First-principles data

When perovskite SrTiO3 with 1 Sr replaced by Ba in a supercell of 4 formula units ((111) film clamped to the lattice of SrRuO3, space group Pm) is calculated with r2SCAN+rVV10 (remark: not checked against measurements; for one orientation of the dopants), the greatest distance of any O atom from its ideal site is 0.04 Å.

When gaseous AsH2(OMe) (name: methoxyarsine) is calculated with ωB97M-V//ωB97X-D3(BJ) (remark: not checked against measurements), the ionisation energy (vertical) is 10.26 eV and the IP_ad is 9.17 eV.

When a CsCl-type RhAl polycrystalline interconnect with a 1 nm dielectric liner (depth-to-width ratio 2, at 295 K, specularity p = 0, grain length equal to conductor width) is calculated with LAK + a Boltzmann-Landauer line model (remark: not checked against measurements; some of the line model's inputs missed their lab checks; the grain boundaries' resistance may not be converged), the resistance per unit length for a 8 nm wide trench is 11300 Ω/μm, the resistance per unit length for a 10 nm wide trench is 5120 Ω/μm, the resistance per unit length for a 15 nm wide trench is 1330 Ω/μm, the resistance per unit length for a 20 nm wide trench is 539 Ω/μm, the resistance per unit length for a 50 nm wide trench is 36.3 Ω/μm and the resistance per unit length for a 12 nm wide trench is 2760 Ω/μm.

We ran scalar-relativistic PBE0 on an isolated pair of neutral Be and Pd atoms (lowest electronic state found, relative to the separate atoms) (remark: not checked against measurements) and found that its E_int at R = 0.9 Å is 48.73 eV, its E_int at R = 1 Å is 28.28 eV, its E_int at R = 1.1 Å is 16.08 eV, its E_int at R = 1.2 Å is 8.712 eV, its E_int at R = 1.3 Å is 4.196 eV and its E_int at R = 1.4 Å is 1.395 eV.

We ran LAK on r2SCAN geometries on an O atom (bonded to 2 In and 2 Ga; 3.15 Å from the defect) at an O vacancy holding two H (charge +2; as one H on metal and a hydroxyl; the missing O was bonded to 2 Ga and 1 Zn; nearest metals Ga at 1.9 Å, Ga at 1.9 Å, Zn at 2.6 Å, In at 3.6 Å and Ga at 3.8 Å) in a-InGaZnO4 (low density, 5.24 g/cc) (remark: such values missed their lab check; a learned potential made the glass) and found that its ¹⁷O NMR quadrupolar coupling parameter C_Q is 3.17 MHz.

When the step along [1-10] on the (110) surface of cubic ruthenium aluminide (Pm-3m) ((2 2 -1) vicinal, 6.0 Å terraces, step height 1 layer, no reconstruction, 2nd-lowest-energy edge termination (PBEsol, midpoint μ), min. CN = 7 at Ru, Al deficit 0.5 atoms/period vs bulk + terraces) is calculated with LDA on rescaled PBEsol geometries (remark: such dipoles came out smaller than the few measured ones), the step-edge dipole p_step per unit cell along the step (positive if the work function drops) is -0.004 D.

We ran a collision-limit estimate on r2SCAN-D4//PBE0-D3(BJ) on the gas-phase reaction Zr(MeCp)Me3 → Zr(MeCp)Me2 + Me (remark: not checked against measurements) and found that its upper bound on log10(k∞/s⁻¹) at 200 °C is -12.6, its upper bound on log10(k∞/s⁻¹) at 300 °C is -7.2 and its upper bound on log10(k∞/s⁻¹) at 400 °C is -3.4.

When the gas-phase DEA pathway of (SiH3)2O with SiH3⁻ as the ionic fragment and SiH3O as the neutral fragment is calculated with CCSD(T)//ωB97X-D3(BJ) (remark: not checked against measurements), the thermochemical threshold Eth(0 K) is 4.16 eV.

We ran DD-RSH-CAM on Mg at an interstitial site (Mg_i) in cubic calcium fluoride (Fm-3m) and found that its shortest Mg–F bond length, q = +2 is 2.10 Å.

When the gas-phase reaction Fe(iPr-amd)2 + NH3 → Fe(NH2)(iPr-amd) + HiPr-amd (iPr-amd: N,N'-diisopropylacetamidinato) is calculated with r2SCAN-D4//PBE0-D3(BJ) (remark: not checked against measurements), the reaction enthalpy at 298 K is 84.1 kJ mol⁻¹.

We ran DFT-PBEsol on wurtzite Al0.67Sc0.33N with La on 8.33% of the cation sites ((0001) film at +3% biaxial strain, one quasi-random Al28Sc16La4N48 cell, single domain) (remark: the same calculation in r2SCAN+rVV10 missed its lab check) and found that its piezoelectric modulus d33,f of a laterally clamped film along the surface normal is 23.17 pm/V.

We ran rev-vdW-DF2 on 6-atom Al nucleus on a substrate-free MoS2 monolayer with one S vacancy for every 16 top S sites (not reacted with the substrate) (remark: the same calculation in r2SCAN+rVV10 missed its lab check; the flat form isn't level) and found that its energy of the heaped or upright form less the flat-lying form is -0.01 eV.

We ran HSE06-D3(BJ)//r2SCAN+rVV10 on the etch step SF6(g) → 2 F (each on 2 Hf) + SF4 (on 1 O) (SF6 breaking its S-F bond) on unmodified (001) face of monoclinic-phase HfO2 (surface unit cell of 1.06 nm²) (remark: not checked against measurements; the surface is metastable, as it has a lower form) and found that its E(TS) − E(adsorbed state) is 1.51 eV, its transition-state energy relative to the separated reactants is 1.17 eV, its reverse reaction barrier is 4.71 eV and its effective activation energy Ea,eff (largest uphill climb from any state to a later one) is 1.51 eV.

We ran DFT-PBEsol on antipolar orthorhombic (Pbca) ZrO2 with Y on 6.25% of the cation sites and compensating vacancies on 1.56% of the O sites (clamped to the polar phase's (001) plane at 0% biaxial strain, in its own lowest orientation, one quasi-random Zr30Y2O63 cell) (remark: not checked against measurements) and found that its ΔE relative to the polar Pca2_1 film is -5.1 meV per formula unit.

We ran LDA on r2SCAN+rVV10 geometries on Hf impurity replacing Zr at the 180° DW on (100) in the polar o-phase (Pca2_1) of Hf0.5Zr0.5O2 (tetragonal pattern continued through the wall, zero offset of the polar layers, cation order of alternating c planes, one defect (q = 0) per 51 Å² of wall, located at (0.5, 0, 0.5) in the cell of the nonpolar parent) (remark: not checked against measurements; the fixed cell favours places midway through a step) and found that its binding energy of the defect to the domain wall, positive for attraction is 0.003 eV.

We ran LAK on r2SCAN geometries on an O atom (neighbours In at 2.15 Å (which has 6 O), In at 2.17 Å (6 O), In at 2.18 Å (5 O); 3.96 Å from the defect) at an O vacancy holding one H (charge 0; as H on metal; the missing O was bonded to 2 In and 1 Ga; nearest metals Ga at 1.6 Å, In at 2.2 Å, In at 2.7 Å, Ga at 3.1 Å and Ga at 3.4 Å) in amorphous In-Ga-O with In:Ga = 1:2 (remark: a learned potential made the glass; this form is never the stable one in HSE06) and found that its l = 0 component of the spin population in the atom's PAW augmentation sphere is 0.012 electrons and its α minus β p-electron population in the atom's PAW sphere is 0.063 electrons.

We ran DFT-PBEsol on perovskite SrTiO3 with 4 Sr replaced by Ba in a supercell of 8 formula units (one quasi-random cell, (001) film clamped to the lattice of LaNiO3, space group P42mc, pseudocubic axes a ≤ b, single domain at 0 K and fixed strain) (remark: the same calculation in r2SCAN+rVV10 missed its lab check; functionals give different forms of the perovskite cell; for one orientation of the dopants; the cell is polar, so this may be a frozen ferroelectric's response; omits the quantum motion that keeps real SrTiO3 non-polar) and found that its out-of-plane dielectric constant between fields of ±1 MV/cm is 18.6, its out-of-plane ΔP at 1 MV/cm (stiffer polarity) is 1.54 μC/cm2 and its electrostatic energy density stored at 1 MV/cm in the dielectrically stiffer direction along the film normal is 0.77 J/cm³.

We ran transition-state theory on optB88-vdW//r2SCAN+rVV10 on the reaction [C3H7O]* + Hf(NMe2)4 → NMe2* + [C3H7O]Hf(NMe2)3 (Hf(NMe2)4 = tetrakis(dimethylamido)hafnium) at a full inhibitor layer of isopropanol (bound by iPrOH → C3H7O* + ½ H2; 4.0 per nm²), less one molecule per cell, on bare W(110) (1.48 nm² cell, gas at 10 Pa) (remark: not checked against measurements; from a constrained structure, not a true saddle; with estimated vibrations) and found that its log10(net TOF / s⁻¹) at 150 °C, without competing reactions is -13.2, its log10(net TOF / s⁻¹) at 250 °C, without competing reactions is -11.9 and its log10(net TOF / s⁻¹) at 350 °C, without competing reactions is -11.1.

We ran rev-vdW-DF2 on adsorbed SiFI2 on silicon-terminated MoSi2(10-11) (hexagonal polymorph) (remark: an adsorbate has partly split) and found that its minimum bond length from adsorbed-species silicon to surface molybdenum is 2.46 Å, its minimum Si-Si bond length between adsorbate and surface is 2.90 Å, its minimum bond length from adsorbed-species iodine to surface silicon is 2.69 Å, its d(F–Si) in the adsorbate is 1.64 Å and its max. Si-I bond length (adsorbate) is 2.95 Å.

When a near-interfacial (V_O + N) defect in the a-Al2O3/bixbyite In2O3(001) heterostructure (1.2 Å from interface 1 on the amorphous Al2O3 side) is calculated with HISS (remark: one site in one model; a lower structure may be missing; not checked against measurements), the ΔE_pass (vs. molecular N2, EF at bixbyite In2O3 midgap, negative if exothermic) is 3.55 eV and the passivation reaction energy (negative if exothermic) from NH3, releasing 3/2 H2 (Fermi level at mid-gap of bixbyite In2O3) is 4.78 eV.

When the reaction MoCl5 → MoCl4* + Cl* at a full inhibitor layer of 2,2,6,6-tetramethyl-3,5-heptanedione (enol) (bound by Hthd → C11H19O2* + ½ H2; 1.3 per nm²), less one molecule per cell, on bare Mo(110) slab (10 Pa gas pressure, 1.54 nm² cell) is calculated with transition-state theory on rev-vdW-DF2//r2SCAN+rVV10 (remark: not checked against measurements; an upper limit; with estimated vibrations), the log10 of the reactive sticking coefficient at 400 °C is 0.0.

When a free-standing (101) film of 6 cation layers cut from tetragonal (P42/nmc) ZrO2 (indexed on a 3.6 × 3.6 × 5.2 Å cell, bare, doped with 2 La for Zr and 1 O vacancy per 45 Å² cell, dopants in the outermost cation layer) is calculated with PBEsol on r2SCAN+rVV10 geometries (remark: not checked against measurements), the reaction energy for La doping that consumes hexagonal La2O3 and yields monoclinic ZrO2 is -0.981 eV per La and the doping-induced shift of the dopant-side vacuum level relative to the far-side vacuum level is -0.44 eV.

We ran LDA on r2SCAN+rVV10 geometries on O in place of N at the 180° domain wall on (21-30) in wurtzite AlN (an IDB* with a kink every 2½ cells, whose step moves those kinks, at +4% biaxial strain across the polar axis, charge +1, one defect per 83 Å² of wall) (remark: not checked against measurements) and found that its intrinsic domain-wall motion barrier (no defect) for the same wall area is 0.598 eV.

When the band of the antisymmetric Si-C stretch of C bonded to four Si (mixed with the motion of the slab's own bonds; twist of SiH2 bonded to C and Si; one mode per cell) at the reacting site after the step Si2H6(g) → Si2H5* + H* (at the two atoms of one dimer (bare Si and bare C)) on pristine Si(001)(2×1) (2.4 nm² supercell) is calculated with DFT-PBEsol (remark: not checked against measurements; the product may have lower forms; less sure, as it couples to atoms that were held; rough, from few k-points), the IR intensity per cell summed over both in-plane directions is 350 km/mol.

When an O atom (neighbours Ga at 2.02 Å (which has 5 O), In at 2.17 Å (5 O), In at 2.19 Å (6 O), Ga at 2.27 Å (4 O); 2.37 Å from the defect) at an O vacancy (charge 0; the missing O was bonded to 3 In and 1 Ga; nearest metals Ga at 1.8 Å, In at 1.8 Å, In at 2.2 Å, In at 2.5 Å and Ga at 3.3 Å) in amorphous In-Ga oxide (In:Ga = 1:1) is calculated with DFT-r2SCAN (remark: not checked against measurements; a learned potential made the glass; with the core hole its sign may differ), the ΔEB(O 1s, initial state) with respect to the pristine-film O average is 0.39 eV and the ΔEB(O 1s, initial state) with respect to the same site in the defect-free cell is 0.57 eV.

We ran DFT-r2SCAN on Al-terminated C2/m-CuAl(001) surface, atomically flat and clean (cut with its top layer 0.22 Å above the next (Al) layer, termination variant 1, primitive surface cell, cell with β = 125°) (remark: the bare face reconstructs in a wider cell) and found that its Δd12 is -99.0 %.

When tetragonal RbIn4 (I4/mmm) (after r2SCAN structural relaxation) is calculated with DFT-r2SCAN, the average Fermi velocity is 9.49 ×10⁵ m/s.

When the reaction C3H9OSi* + H2O → C3H10OSi + OH* at a full inhibitor layer of (dimethylamino)trimethylsilane (bound by SiMe3(NMe2) + H* → SiC3H9* + C2H7N; 2.7 per nm²) on amorphous MoO3 with 4.1 × 10¹⁴ OH/cm² (model of Mo native oxide) (1.46 nm² surface unit cell) is calculated with r2SCAN+rVV10 (remark: one patch of a glass that a learned potential made), the Bader charge of the reacting H atom at the transition state is 0.63 e.

We ran r2SCAN ΔSCF on the O atom (of those within 4 Å) whose 1s level changes most at an O vacancy holding one H (charge +1) in amorphous In-Zn-O with In:Zn = 1:5 (remark: not checked against measurements; a learned potential made the glass; some sites include a lasting rearrangement of the glass) and found that its 1-sigma scatter of the oxygen 1s core-electron binding energy shift (ΔCEBE) across 6 sites is 0.48 eV.

We ran harmonic transition-state theory on r2SCAN+rVV10//rev-vdW-DF2 on CH3CCHC* → CH2CCHC* + H* on Ru(10-11) (remark: the same calculation in rev-vdW-DF2 missed its lab check on barriers) and found that its lg(k_fwd/s⁻¹) at 200 °C is 9.2, its lg(k_fwd/s⁻¹) at 300 °C is 9.8, its lg(k_fwd/s⁻¹) at 400 °C is 10.2 and its lg(k_rev/s⁻¹) at 300 °C, site-normalised, unit coverages is 6.5.

We ran LAK on r2SCAN geometries on an O atom (bonded to 1 In, 1 Ga and 3 Zn; 3.98 Å from the defect) at interstitial H (charge -1; as H on metal; nearest metals In at 1.7 Å, Zn at 1.9 Å, Ga at 2.3 Å, Ga at 2.9 Å and In at 3.3 Å) in amorphous In-Ga-Zn-O (In:Ga:Zn = 1:3:2) (remark: such values missed their lab check; a learned potential made the glass; usually not the lowest form at this charge) and found that its ¹⁷O NMR quadrupolar coupling parameter C_Q is 1.73 MHz.

We ran r2SCAN + Boltzmann transport with a constant mean free path on Rh8Zn5B4 (Cmmm) (r2SCAN structure, axes c < a < b) (remark: this method missed its lab check; so anisotropic that a polycrystal's value can lie far from the mean) and found that its 295 K ordinary Hall coeff. (low field, B along a, − for electrons, + for holes) is 3.31 ×10⁻¹⁰ m³/C, its ordinary RH (B ∥ b, B → 0, 295 K) is 2.05 ×10⁻¹⁰ m³/C, its low-field ordinary RH (295 K, H ∥ c) is -0.233 ×10⁻¹⁰ m³/C and its directionally averaged low-field Hall coefficient R0 at T = 295 K is 1.71 ×10⁻¹⁰ m³/C.